Q: What does PBEsol + transition-state theory with r2SCAN vibrations give for the Si vacancy on Ni/Si-terminated δ-Ni2Si(101) (most stable bulk-truncated termination) (remark: the same calculation in r2SCAN missed its lab check on pure metals' adatoms)?
A: The decimal logarithm of the defect diffusivity in cm²/s for surface migration along [010] at 300 °C is -15.6, the log10(δD_s / cm³ s⁻¹) at 100 °C along [010], stoichiometric crystal is -42.1, the log10(δD_s / cm³ s⁻¹) at 300 °C along [010], stoichiometric crystal is -30.9 and the log10(δD_s / cm³ s⁻¹) at 400 °C along [010], stoichiometric crystal is -27.7.

Task: estimate the r2SCAN + transition-state theory with r2SCAN vibrations result for an adsorbed Si atom on Pd-terminated Pd2Si(10-11) (Fe2P type) (most stable bulk-truncated termination) (remark: this method missed its lab check on pure metals' adatoms; the vibrations may not be converged with the k-points; the crystal distorts easily, so it may depend on the cell; may be far off, as the crystal is nearly unstable; the path runs obliquely to this direction).
Answer: decimal logarithm of the defect diffusivity in cm²/s for surface migration along [010] at 300 °C -8.3, log10(δD_s / cm³ s⁻¹) at 100 °C along [010], stoichiometric crystal -30.8, log10(δD_s / cm³ s⁻¹) at 300 °C along [010], stoichiometric crystal -23.7 and log10(δD_s / cm³ s⁻¹) at 400 °C along [010], stoichiometric crystal -21.8

Task: estimate the PBEsol + transition-state theory with r2SCAN vibrations result for Si_Sc-V_Sc pair in scandium monosilicide in Cmcm (remark: the same calculation in r2SCAN missed its lab check on diffusion in compounds; its lowest form is 2 × Sc vacancy plus Si interstitial; a lower path may exist).
Answer: log10(D_defect,a / cm² s⁻¹) at 300 °C -18.1

Task: estimate the RPBE + transition-state theory with r2SCAN vibrations result for a Si self-interstitial in ruthenium monosilicide in Pm-3m (remark: the same calculation in r2SCAN missed its lab check on diffusion in compounds; a lower path may exist).
Answer: lg D of the migrating defect, D in cm² s⁻¹, 300 °C -3.5

Task: estimate the RPBE + transition-state theory with r2SCAN vibrations result for Hf-Al divacancy in HfAl in Cmcm (remark: the same calculation in r2SCAN missed its lab check on diffusion in compounds; a lower path may exist).
Answer: log10 Dd ∥ c (defect diffusivity in cm²/s, T = 300 °C) -8.5

Q: What does PBEsol + transition-state theory with r2SCAN vibrations give for a Pd self-interstitial in palladium monosilicide in Pnma (remark: the same calculation in r2SCAN missed its lab check on diffusion in compounds)?
A: The log10 Dd ∥ c (defect diffusivity in cm²/s, T = 300 °C) is -15.4.

Q: What does RPBE + transition-state theory with r2SCAN vibrations give for a Si self-interstitial in Rh2Si in Pnma (remark: the same calculation in r2SCAN missed its lab check on diffusion in compounds)?
A: The log10(D_defect,a / cm² s⁻¹) at 300 °C is -8.7.

Q: What does RPBE + transition-state theory with r2SCAN vibrations give for Ti_Al-V_Al pair in TiAl2 in Cmmm (a < b setting) (remark: the same calculation in r2SCAN missed its lab check on diffusion in compounds; uses lower magnetic states in which it wasn't relaxed)?
A: The log10 Dd ∥ c (defect diffusivity in cm²/s, T = 300 °C) is -13.3.

Task: estimate the PBEsol + transition-state theory with r2SCAN vibrations result for an adsorbed Ru atom on Al/Ru-terminated Ru2Al3(112) (Os2Al3 type) (most stable bulk-truncated termination) (remark: the same calculation in r2SCAN missed its lab check on pure metals' adatoms; this ideal face wouldn't be stable in equilibrium; uses lower magnetic states in which it wasn't relaxed).
Answer: decimal logarithm of the defect diffusivity in cm²/s for surface migration along [-110] at 300 °C -14.5, log10(δD_s / cm³ s⁻¹) at 100 °C along [-110], stoichiometric crystal -45.0, log10(δD_s / cm³ s⁻¹) at 300 °C along [-110], stoichiometric crystal -32.9 and log10(δD_s / cm³ s⁻¹) at 400 °C along [-110], stoichiometric crystal -29.6

Q: What does r2SCAN + transition-state theory with r2SCAN vibrations give for an adsorbed Si atom on Si/Ti-terminated TiSi(010) (FeB structure) (bulk-terminated surface) (remark: this method missed its lab check on pure metals' adatoms; this ideal face wouldn't be stable in equilibrium)?
A: The log10 D_defect (cm²/s) at 300 °C, ⊥ [001] is -7.3.

Task: estimate the r2SCAN + transition-state theory with r2SCAN vibrations result for the Si vacancy on Si/Ta-terminated C40 TaSi2(11-20) (ideal cut, lowest-energy termination) (remark: this method missed its lab check on pure metals' adatoms; its lowest form is Si vacancy plus Si on Ta's site plus Ta on Si's site; this ideal face wouldn't be stable in equilibrium).
Answer: log10 D_defect (cm²/s) at 300 °C, ⊥ [001] -16.3, log10 surface mass diffusivity δD [cm³/s], stoichiometric crystal, across [001], 100 °C -47.4, log10 surface mass diffusivity δD [cm³/s], stoichiometric crystal, across [001], 300 °C -33.9 and log10 surface mass diffusivity δD [cm³/s], stoichiometric crystal, across [001], 400 °C -30.1

Q: What does r2SCAN + transition-state theory with r2SCAN vibrations give for an adsorbed Rh atom on Si-terminated RhSi(001) (MnP type) (most stable bulk-truncated termination) (remark: this method missed its lab check on pure metals' adatoms; its lowest form is Si vacancy plus Si adatom plus Rh adatom; may depend on the cell's size; may not be converged with the cell's size; this ideal face wouldn't be stable in equilibrium)?
A: The decimal logarithm of the defect diffusivity in cm²/s for surface migration along [010] at 300 °C is -8.7, the log10(δD_s / cm³ s⁻¹) at 100 °C along [010], stoichiometric crystal is -24.1, the log10(δD_s / cm³ s⁻¹) at 300 °C along [010], stoichiometric crystal is -19.8 and the log10(δD_s / cm³ s⁻¹) at 400 °C along [010], stoichiometric crystal is -18.7.

Q: What does r2SCAN + transition-state theory with r2SCAN vibrations give for Y_Al-V_Al pair in YAl3 in P63/mmc (remark: this method missed its lab check on diffusion in compounds)?
A: The log10 of the defect diffusivity in the basal plane in cm²/s at 300 °C is -22.9.

Task: estimate the r2SCAN + transition-state theory with r2SCAN vibrations result for a single Ca vacancy at the mixed Ca/Si-terminated CaSi(001) surface (CrB type) (bulk-terminated surface) (remark: this method missed its lab check on pure metals' adatoms; its lowest form is Si vacancy plus Si on Ca's site; this ideal face wouldn't be stable in equilibrium; uses lower magnetic states in which it wasn't relaxed).
Answer: decimal logarithm of the defect diffusivity in cm²/s for surface migration along [100] at 300 °C -15.8

Task: estimate the RPBE + transition-state theory with r2SCAN vibrations result for an adsorbed Os atom on Al-terminated OsAl(111) (CsCl type) (most stable bulk-truncated termination) (remark: the same calculation in r2SCAN missed its lab check on pure metals' adatoms; this ideal face wouldn't be stable in equilibrium; uses lower magnetic states in which it wasn't relaxed).
Answer: common logarithm of the diffusion coefficient of the individual defect in cm²/s at 300 °C -15.7

Q: What does r2SCAN + transition-state theory with r2SCAN vibrations give for the Hf vacancy on Al-terminated D022 Al3Hf(112) (surface atoms repositioned to the most stable arrangement identified in the cell of the ideal termination) (remark: this method missed its lab check on pure metals' adatoms; may not be converged with the cell's size; an unusually large prefactor, for which the harmonic approximation is untested)?
A: The decimal logarithm of the defect diffusivity in cm²/s for surface migration along [11-1] at 300 °C is -41.5, the log10(δD_s / cm³ s⁻¹) at 100 °C along [11-1], stoichiometric crystal is -75.4, the log10(δD_s / cm³ s⁻¹) at 300 °C along [11-1], stoichiometric crystal is -51.2 and the log10(δD_s / cm³ s⁻¹) at 400 °C along [11-1], stoichiometric crystal is -44.5.

Q: What does RPBE + transition-state theory with r2SCAN vibrations give for the Co vacancy on Si-terminated fluorite CoSi2(111) (ideal cut, lowest-energy termination) (remark: the same calculation in r2SCAN missed its lab check on pure metals' adatoms; the vibrations may not be converged with the k-points; the saddle point is unconfirmed; the vibrations' electronic state is unsure; this ideal face wouldn't be stable in equilibrium)?
A: The common logarithm of the diffusion coefficient of the individual defect in cm²/s at 300 °C is -13.3.

Task: estimate the RPBE + transition-state theory with r2SCAN vibrations result for Lu_ad on Al/Lu-terminated L1_2-Al3Lu(100) (most stable bulk-truncated termination) (remark: the same calculation in r2SCAN missed its lab check on pure metals' adatoms; the barrier is too low for transition-state theory).
Answer: common logarithm of the diffusion coefficient of the individual defect in cm²/s at 300 °C -4.6, log10(δD_s / cm³ s⁻¹) at 100 °C, stoichiometric crystal -44.8, log10(δD_s / cm³ s⁻¹) at 300 °C, stoichiometric crystal -32.5 and log10(δD_s / cm³ s⁻¹) at 400 °C, stoichiometric crystal -29.0

Task: estimate the r2SCAN + transition-state theory with r2SCAN vibrations result for interstitial Si in ZrSi2 in Cmcm (remark: this method missed its lab check on diffusion in compounds).
Answer: log10 Dd ∥ c (defect diffusivity in cm²/s, T = 300 °C) -10.2

Task: estimate the RPBE + transition-state theory with r2SCAN vibrations result for W vacancy in W in Im-3m (remark: the same calculation in r2SCAN missed its lab check on diffusion in compounds, but not in pure metals).
Answer: lg D of the migrating defect, D in cm² s⁻¹, 300 °C -16.2

Q: What does RPBE + transition-state theory with r2SCAN vibrations give for a Zr self-interstitial in AlZr3 in Pm-3m (remark: the same calculation in r2SCAN missed its lab check on diffusion in compounds; its lowest form is Zr on Al's site plus Al interstitial)?
A: The lg D of the migrating defect, D in cm² s⁻¹, 300 °C is -9.5.

Q: What does PBEsol + transition-state theory with r2SCAN vibrations give for the silicon vacancy on the silicon-terminated (011) face of NiSi in the MnP structure (most stable bulk-truncated termination) (remark: the same calculation in r2SCAN missed its lab check on pure metals' adatoms; a lower path may exist)?
A: The log10 D_defect (cm²/s) at 300 °C, ⊥ [100] is -12.0, the log10 surface mass diffusivity δD [cm³/s], stoichiometric crystal, across [100], 100 °C is -36.2, the log10 surface mass diffusivity δD [cm³/s], stoichiometric crystal, across [100], 300 °C is -26.9 and the log10 surface mass diffusivity δD [cm³/s], stoichiometric crystal, across [100], 400 °C is -24.4.

Q: What does RPBE + transition-state theory with r2SCAN vibrations give for Ta-Si divacancy in Ta2Si in I4/mcm (remark: the same calculation in r2SCAN missed its lab check on diffusion in compounds)?
A: The log10 of the defect diffusivity in the basal plane in cm²/s at 300 °C is -13.9.

Task: estimate the PBEsol + transition-state theory with r2SCAN vibrations result for an Al self-interstitial in Al3Zr4 in P6/mmm (remark: the same calculation in r2SCAN missed its lab check on diffusion in compounds; a lower path may exist).
Answer: log10 of the defect diffusivity in the basal plane in cm²/s at 300 °C -4.6

Q: What does RPBE + transition-state theory with r2SCAN vibrations give for Pd_Al-V_Al pair in Al3Pd2 in P-3m1 (remark: the same calculation in r2SCAN missed its lab check on diffusion in compounds; its lowest form is 2 × Al vacancy plus Pd interstitial; a lower path may exist)?
A: The log10 Dd ∥ c (defect diffusivity in cm²/s, T = 300 °C) is -10.9.

Task: estimate the r2SCAN + transition-state theory with r2SCAN vibrations result for a missing copper atom on the C2/m CuAl(20-1) surface terminated by both aluminum and copper (ideal cut, cell with β = 125°) (remark: this method missed its lab check on pure metals' adatoms; a lower path may exist; a lower form of the defect may exist; another, rearranged cut of this plane is lower; this ideal face wouldn't be stable in equilibrium).
Answer: decimal logarithm of the defect diffusivity in cm²/s for surface migration along [0-10] at 300 °C -13.3, log10(δD_s / cm³ s⁻¹) at 100 °C along [0-10], stoichiometric crystal -31.0, log10(δD_s / cm³ s⁻¹) at 300 °C along [0-10], stoichiometric crystal -23.3 and log10(δD_s / cm³ s⁻¹) at 400 °C along [0-10], stoichiometric crystal -21.1

Task: estimate the r2SCAN + transition-state theory with r2SCAN vibrations result for the surface vacancy on fcc Al(311) (bulk-terminated surface) (remark: this method missed its lab check on pure metals' adatoms).
Answer: log10 D_defect (cm²/s) at 300 °C, ⊥ [0-11] -8.0, log10 of the thickness–diffusivity product δD_s for surface diffusion perpendicular to [0-11] in cm³ s⁻¹ at 100 °C -22.8, log10 of the thickness–diffusivity product δD_s for surface diffusion perpendicular to [0-11] in cm³ s⁻¹ at 300 °C -17.7 and log10 of the thickness–diffusivity product δD_s for surface diffusion perpendicular to [0-11] in cm³ s⁻¹ at 400 °C -16.3

Task: estimate the RPBE + transition-state theory with r2SCAN vibrations result for the Ca vacancy in calcium disilicide in R-3m (remark: the same calculation in r2SCAN missed its lab check on diffusion in compounds; a lower path may exist).
Answer: log10 Dd ∥ c (defect diffusivity in cm²/s, T = 300 °C) -40.0

Task: estimate the PBEsol + transition-state theory with r2SCAN vibrations result for the Ta adatom on Al/Ta-terminated D022 Al3Ta(112) (bulk-terminated surface) (remark: the same calculation in r2SCAN missed its lab check on pure metals' adatoms; its lowest form is Ta on Al's site plus Al adatom; a lower path may exist).
Answer: decimal logarithm of the defect diffusivity in cm²/s for surface migration along [11-1] at 300 °C -21.1, log10(δD_s / cm³ s⁻¹) at 100 °C along [11-1], stoichiometric crystal -60.7, log10(δD_s / cm³ s⁻¹) at 300 °C along [11-1], stoichiometric crystal -42.7 and log10(δD_s / cm³ s⁻¹) at 400 °C along [11-1], stoichiometric crystal -37.7

Task: estimate the PBEsol + transition-state theory with r2SCAN vibrations result for the Al adatom on Al/Lu-terminated C15 Al2Lu(110) (most stable bulk-truncated termination) (remark: the same calculation in r2SCAN missed its lab check on pure metals' adatoms; a lower path may exist; this ideal face wouldn't be stable in equilibrium).
Answer: log10 D_defect (cm²/s) at 300 °C, ⊥ [-110] -17.6

Q: What does r2SCAN + transition-state theory with r2SCAN vibrations give for Zr_Si-V_Si pair in zirconium monosilicide in Cmcm (remark: this method missed its lab check on diffusion in compounds; a lower path may exist)?
A: The log10 of the defect diffusion coefficient along the b axis in cm²/s at 300 °C is -39.3.

Task: estimate the r2SCAN + transition-state theory with r2SCAN vibrations result for an isolated Au adatom on P21/m-phase AuAl(001) with Al surface termination (lowest-energy termination of the ideal cut, indices refer to the β = 92° cell) (remark: this method missed its lab check on pure metals' adatoms; its lowest form is Al vacancy plus Al adatom plus Au adatom; a lower path may exist; this ideal face wouldn't be stable in equilibrium).
Answer: log10 D_defect (cm²/s) at 300 °C, ⊥ [010] -11.0, log10 surface mass diffusivity δD [cm³/s], stoichiometric crystal, across [010], 100 °C -27.2, log10 surface mass diffusivity δD [cm³/s], stoichiometric crystal, across [010], 300 °C -21.2 and log10 surface mass diffusivity δD [cm³/s], stoichiometric crystal, across [010], 400 °C -19.5